r2SCAN ΔSCF on r2SCAN+rVV10 geometries run on adsorbate-free Ru (0001) facet, surface Ru atom (bonded to H and 9 Ru; level with the adsorbate-free surface's top heavy atom; one of 2 alike) beside reacted SiH2 (split into SiH (on Ru) and H (on Ru)), 0.99 nm⁻² coverage (remark: its lab check passed, but had no case like this; other products may be lower) finished: Ru 3d5/2 core-level binding energy relative to EF (calibrated against one experimental peak) = 279.68 eV, XPS chemical shift of Ru 3d5/2 from the substrate component = -0.32 eV, ΔBE_initial(Ru 3d5/2) vs. substrate peak = -0.24 eV, final-state contribution to the Ru 3d5/2 core-level shift relative to the substrate peak = -0.08 eV
RPBE ΔSCF on r2SCAN+rVV10 geometries run on bare, unpassivated (110) RuAl, surface Ru atom (bonded to 6 Al and 4 Ru, and to C and O of the adsorbate; 0.1 Å above the adsorbate-free surface's top heavy atom) beside intact adsorbed EtCOOH, 1.00 nm⁻² coverage (remark: its lab check passed, but had no case like this; its calibration, in a metal, may not carry over) finished: Ru 3d5/2 core-level binding energy relative to EF (calibrated against one experimental peak) = 279.16 eV